Computed values

## zero-bias MIM junction of FE Hf0.5Zr0.5O2(001) (Pca2_1) with Au(111) on both sides, 8 cation planes thick, ordered alloy, fcc Au strained to fit the film, abrupt single-domain model, polarization counted from cubic fluorite, polarized from bottom to top, with one O moved from the film's outermost layer into the electrode at the bottom interface, one per 79 Å², neutral cell, planes counted from the interface that the polarization points away from
r2SCAN+rVV10 results
remark: not checked against measurements; an electrode reconstructed
layer-averaged cation Bader charge (cation layer 1): 2.60 e
layer-averaged cation Bader charge (cation layer 2): 2.67 e
layer-averaged cation Bader charge (cation layer 3): 2.67 e
layer-averaged cation Bader charge (cation layer 4): 2.67 e
layer-averaged cation Bader charge (cation layer 5): 2.67 e
layer-averaged cation Bader charge (cation layer 6): 2.68 e